* Ir in Fm-3m, step along [1-10] on the (110) surface, unreconstructed, one layer high: r2SCAN+rVV10 on rescaled PBEsol geometries (remark: this method missed its lab check; not converged with the slab's thickness or the k-mesh; the unreconstructed terrace may be unstable against steps; run without spin, though a magnetic state lies lower) E$_{step}$ per unit length (extrapolated to L → ∞ from terrace widths L = 5.8–13.4 Å) -43.4 meV/Å